DFT results

Compound	Space group	Case	Theory	Remark	Density of states within about 0.2 eV of the Fermi level [states/eV per atom]
tetragonal Au<sub>5</sub>Cu<sub>4</sub>Ge	P4/mmm	(110) facet, 8.8 Å film	PBEsol	doubtful	0.298
tetragonal ScAg<sub>8</sub>	I4/mmm	(110) facet, 12.2 Å film	HISS	-	0.345